Formula	Space group	System	Functional	Remark	Reduction of the lattice thermal conductivity at 300 K [%]	Added thermal resistivity at 300 K [m K/kW]
alpha-aluminium oxide	R-3c, no. 167	C_i, -2 charge state, 1 × 10²⁰ defects per cm³, excluding scattering by free carriers, isotropic average	r2SCAN + T-matrix and Boltzmann transport	this method missed its lab check on dopants that give free carriers; the defect's scattering is probably a little low	30	11
AlSb (aluminum antimonide)	-	Mn_Al, defect charge -1, spin moment 5 μB, concentration 1·10²⁰ cm⁻³, neglecting scattering by free electrons and holes	PBEsol (partly with r2SCAN force constants) + T-matrix and Boltzmann transport	the same calculation in r2SCAN missed its lab check on dopants that give free carriers; the defect's scattering is probably a little low; leaves out scattering by the defect's spin or reorientation	41	17